## PtAlO4 [I41md], neutral Pt-on-Al antisite, 24-atom cell
HSE06 results
remark: doubtful: the average over energy may be far from the value at the Fermi level itself, and can even change the other way
density of states within about 0.4 eV of the Fermi level: 0.329 states/eV per atom

## Zr4Sn [Imma, #74], Zr-site Y (11-fold site), 12.5% Y-doped
LDA (VWN) results
density of states within about 0.4 eV of the Fermi level: 1.184 states/eV per atom